Compound  Symmetry  Method  Mean atomic volume [Å³ per atom]
monoclinic ScInN2  #8  DFT-PBEsol  11.9